## NbNiPd (space group Pmmm, #47), 1 + 1 superlattice
DFT-PBEsol results
density of states within about 0.4 eV of the Fermi level: 0.707 states/eV per atom

## Ca$_{2}$HfSb$_{4}$Ti (space group P2$_{1}$/m, #11), 2 + 2 superlattice
DFT (r2SCAN) results
density of states within about 0.4 eV of the Fermi level: 0.319 states/eV per atom